{"compound": "SiBr2Cl(a) → SiBr2(a) + Cl(a) on the Si-terminated (10-12) face of TaSi2", "method": "RPBE//rev-vdW-DF2", "activation barrier from the adsorbed reactant [eV]": 0.04}
{"compound": "a-In–Ga–Zn–O with cation ratio In:Ga:Zn = 3:1:2", "system": "O atom (bonded to 3 In and 1 Zn at 2.05 to 2.28 Å), undefected host, quenched structure no. 6", "method": "r2SCAN with semicore states", "remark": "such values missed their lab check; a learned potential made the glass", "quadrupole coupling C_Q of ¹⁷O [MHz]": 2.12}